First-principles data

HSE06 on r2SCAN geometries gives the 24 Ga atoms in amorphous InGaZnO4 (cooled at 270 K/ps) (defect-free, quenched sample 2) (remark: such values missed their lab check; a learned potential made the glass) a mean absolute C_Q(⁷¹Ga) (all sites) of 16.9 MHz, a mean gallium-71 quadrupolar coupling magnitude C_Q for the 21 atoms with 4 oxygen nearest neighbours of 16.7 MHz and a mean gallium-71 quadrupolar coupling magnitude C_Q for the 3 atoms with 5 oxygen nearest neighbours of 17.9 MHz.
r2SCAN predicts that Si substituting for Ti at the coincidence interface of C54 TiSi2(001) with Si-terminated 3C-SiC(111) (substituting on the most open Ti site, one antisite atom per 0.59 nm², matched at 3:7 surface cells, rotated by 10.7°, SiC strained by 1.6% and 1%, with a the shortest axis and c the longest) (remark: not checked against measurements; an idealized interface, with no sites tried inside the SiC) has an energy of the segregated solute minus that of the solute on a substitutional site in bulk TiSi2 of -0.50 eV.
RPBE predicts that a C dangling bond (backed by three C) near the interface of SiO2 on diamond(111) (0.7 Å into the diamond from interface 1, total charge 0, reaction: C• + H2 → C-H + H) (remark: one path at one site in one model; not checked against measurements) has an ETS − EIS of 0.65 eV, an ETS − EFS of 0.43 eV and an energy of reaction (final minus initial state) of 0.22 eV.
r2SCAN gives a free-standing wire, 0.95 nm across and running along [001], of Al1 Ti1 in P4/mmm, no. 123 (indices of the four-atom cell, 18 atoms per repeat, as Al9Ti9) (remark: magnetic here, unlike the bulk, perhaps spuriously; a lower magnetic state may have been missed) an electronic density of states at the Fermi energy, N(EF) of 0.395 states/(eV atom).
LDA predicts that In-doped wurtzite AlN with In on 16.7% of cation sites ((0001) film at -3% biaxial strain, one quasi-random Al40In8N48 cell, uniform polarization reversal through the layered hexagonal structure) (remark: not checked against measurements) has a ferroelectric switching barrier of 716.9 meV per formula unit, a ΔE between final and initial polarization states, E_final − E_initial, with dopants kept on their original sites of 0.4 meV per formula unit and a spontaneous polarisation along c, taken as half the switched charge of 147.2 μC cm⁻².
r2SCAN-D4//ωB97X-D3(BJ) predicts that the addition reaction WOCl4 + HCl → W(OH)Cl5 in the gas phase (remark: not checked against measurements) has an enthalpic barrier at 298 K from infinitely separated reactants along the singlet reaction path of 66.3 kJ mol⁻¹.
r2SCAN gives an O vacancy with added F near the interface of amorphous Al2O3 on amorphous InGaZnO4 (0.2 Å into the amorphous InGaZnO4 from interface 1) (remark: one site in one model; a lower structure may be missing; not checked against measurements) a ΔE_pass relative to F2 molecules, EF at mid-gap of a-InGaZnO4 (negative = exothermic) of -3.75 eV and a ΔE_pass for HF → passivated defect + 1/2 H2, EF at midgap of a-InGaZnO4 (negative = exothermic) of -0.93 eV.
scalar-relativistic MP2 gives a two-atom system of uncharged Ba and Hf in free space (lowest electronic state found, head-on collision, by centre-of-mass energy) (remark: not checked against measurements; lacks spin-orbit coupling, which matters here) a closest-approach distance at 1 eV of 2.387 Å, a closest-approach distance at 3 eV of 2.112 Å, a closest-approach distance at 10 eV of 1.847 Å, a closest-approach distance at 30 eV of 1.577 Å, a closest-approach distance at 100 eV of 1.274 Å and a closest-approach distance at 300 eV of 1.007 Å.
HSE06 predicts that a Mg-on-Si substitution complexed with a B-on-Si substitution in α-quartz SiO2 (charge 0, spin 1/2, about C1 symmetry, nucleus: Mg with 4 O at 1.82 to 2.25 Å, part of the defect, 2.12 Å from the atom with the most spin) (remark: the isotropic part lacks core polarization) has a principal value of A(²⁵Mg) with the lowest magnitude of 1.29 MHz, a principal value of A(²⁵Mg) with the second-largest magnitude of 2.01 MHz and a magnesium-25 hyperfine interaction along the principal axis of strongest coupling of 2.06 MHz.
r2SCAN on r2SCAN+rVV10 geometries gives a C atom (bonded to 3 H and N; one of 2 alike) of intact adsorbed HNMe2 on Ir(111) with a quarter monolayer of O adsorbed at fcc hollows in a (2×2) pattern (coverage 0.98 per nm²) a ground-state QTAIM charge of C of 0.26 e, a C Bader charge (core-hole state, incl. hole charge) of -0.81 e and a change in adsorbate Bader electron population from the ground state to the core-hole state (overestimates electron transfer) of 0.32.
r2SCAN+rVV10 predicts that the reaction HfI4 → HfI3* + I* on clean Cu(111) (0.88 nm² cell) has a Bader atomic charge of the Cu atom taking part in the reaction, at the transition state of 0.01 e, a Bader atomic charge of the Hf atom taking part in the reaction, at the transition state of 1.81 e and a Bader atomic charge of the I atom taking part in the reaction, at the transition state of -0.35 e.
HSE06 predicts that Sr/Hf co-substituted wurtzite GaN with cation-site fractions of 4.17% Sr and 4.17% Hf (stress-free, one quasi-random Ga44Sr2Hf2N48 cell) (remark: the same calculation in r2SCAN+rVV10 missed its lab check) has an ε∞ perpendicular to c of 5.23 and an electronic contribution-only relative permittivity ε∞,33, 3 ∥ c of 5.39.
r2SCAN+rVV10 gives one Ti atom on free-standing pristine graphene, at 2% biaxial tension (at the transition state for passing through) an atom–sheet distance, measured from the sheet's mid-plane of 0.53 Å, a net Bader charge of Ti of 1.67 e, a Ti magnetic moment (Hirshfeld) of 0.46 μ_B, a M_tot of 0 μ_B, a shortest Ti-C distance of 1.92 Å and a distortion energy of the sheet of 12.88 eV.
HSE06 gives cation-deficient wurtzite Al0.83Sc0.17N with 4.17% of cation sites vacant to compensate O on 12.5% of anion sites (stress-free, one quasi-random Al38Sc8N42O6 cell) an open-circuit longitudinal sound velocity along the c axis of 9.46 km s⁻¹.
harmonic transition-state theory on RPBE//rev-vdW-DF2 predicts that the SiI* + H* → HI* + Si* step on the Si-terminated (10-12) facet of NbSi2 (remark: a pose with a barely broken bond is lower; the saddle is mainly another motion than the bond's breaking) has a log10 of the forward rate coefficient in s⁻¹ per surface site at 200 °C, for unit coverages of the reactants of -6.8, a log10 of the forward rate coefficient in s⁻¹ per surface site at 300 °C, for unit coverages of the reactants of -3.2 and a log10 of the forward rate coefficient in s⁻¹ per surface site at 400 °C, for unit coverages of the reactants of -0.6.
harmonic transition-state theory on r2SCAN+rVV10//rev-vdW-DF2 gives *WI3 → *WI2 + *I on t-WSi2(112) (tetragonal phase, Si-terminated) (remark: the same calculation in rev-vdW-DF2 missed its lab check on barriers) a log10(kf/s⁻¹) at 200 °C of 12.0, a log10(kf/s⁻¹) at 300 °C of 12.0, a log10(kf/s⁻¹) at 400 °C of 12.1 and a log10 kb (s⁻¹ per site, unit coverages) at 300 °C of 9.5.
B2GP-PLYP-D3(BJ)//ωB97X-D3(BJ) gives the gas-phase dissociative electron attachment e⁻ + ZnMe(OCH2CF3) → ZnMe + OCH2CF3⁻ (remark: not checked against measurements) a 0 K thermochemical threshold energy of 1.54 eV.
dielectric-dependent range-separated hybrid r2SCAN predicts that a vacancy of Ga in free-standing monolayer GaS (remark: the defect holds the carrier little better than the perfect sheet does; such values missed their lab check) has an ε(+2/+1) − Ev of -0.15 eV, an Ec − ε(+2/+1) of 4.44 eV and an ε(+2/+1) vs. vacuum of -7.49 eV.
r2SCAN+rVV10//rev-vdW-DF2 predicts that *SiH3OH → *SiH3 + *OH on the Si-terminated (110) facet of Mo5Si3 (remark: the same calculation in rev-vdW-DF2 missed its lab check) has a forward barrier Ea,fwd, referenced to the adsorbed reactant of 1.29 eV and a transition-state energy relative to the gas-phase reactant of -0.23 eV.
ωB97M-V//ωB97X-D3(BJ) gives the CH2ICH2 + H⁺ dissociation channel of isolated C2H5I⁺ (parent molecule: iodoethane) (remark: not checked against measurements) an energy of dissociation at 0 K of 8.40 eV.
r2SCAN+rVV10 predicts that t-ZrO2:Be (P42/nmc) with 3.12% Be on the cation sublattice and 1.56% charge-compensating V_O on the O sublattice (clamped to the polar phase's (111) plane at +2% biaxial strain, in its own lowest orientation, one quasi-random Zr31BeO63 cell) (remark: this method missed its lab check; the tetragonal cell is distorted, and is tetragonal only on average) has a mean strain-clamped static permittivity, electronic plus ionic of 32.7, a static κ normal to the film at fixed strain, fourfold axis about 55° off the film normal of 25.8, a lowest principal clamped static permittivity ε^S of 20.2, an intermediate principal value of the clamped static dielectric tensor of 30.8 and a largest principal static relative permittivity ε^S of 47.2.
rev-vdW-DF2 gives the Si-terminated hexagonal MoSi2(10-11) surface with a layer of adsorbed Mo atoms (1.07 nm² cell) (remark: the surface itself rearranges; at best metastable in rev-vdW-DF2; may be far too high, as forms that rebuild the surface were set aside) a WF at 19.7 per nm² of 4.47 eV and an average net Bader charge on each adsorbate at 19.7 nm^-2 of 0.08 e.
ωB97X-D3(BJ) gives gaseous W(iPr)F5⁻ (doublet, anion of: pentafluoro(isopropyl)tungsten) a ZPE correction of 2.814 eV.
r2SCAN+rVV10 gives In-doped wurtzite Ga0.75Sc0.25N with In on 4.17% of cation sites (stress-free, one quasi-random Ga34Sc12In2N48 cell, single domain) (remark: not checked against measurements) a piezoelectric coefficient e33 of 1.52 C/m2, a piezoelectric coefficient e31 of -0.53 C/m2, a piezoelectric coefficient e15 of -0.29 C/m2 and an e31,f of -1.22 C/m2.